Within DFT-HSE06, the (Sn_Hf–F_O) defect complex in baddeleyite-type HfO2 (charge 0, spin 1/2, on the O site with 3 Hf at a mean 2.08 Å, about C1 symmetry, nucleus: O with 3 Hf at 2.09 to 2.20 Å, 2.55 Å from the atom with the most spin) (remark: this charge is never the stable one) is found to have a Np↑ − Np↓ in the atom's PAW sphere of 0.045 electrons.

Within DFT-HSE06, Hg_Al in corundum (Al2O3) (charge +2, spin 1/2, about C1 symmetry, nucleus: O with 3 Al at 1.84 to 1.96 Å and 1 Hg at 2.10 Å, 4.22 Å from the atom with the most spin) is found to have a Np↑ − Np↓ in the atom's PAW sphere of 0.225 electrons.